DFT results

| Crystal | Case | Theory | Shortest nonbonded H···Mg distance between adsorbate H and surface Mg [Å] | Largest change in germanium-hydrogen bond length on adsorption [Å] |
|---|---|---|---|---|
| GeH4 adsorbed on bare MgO(100) | coverage 0.71 per nm², intact | r²SCAN+rVV10 | 2.53 | 0.007 |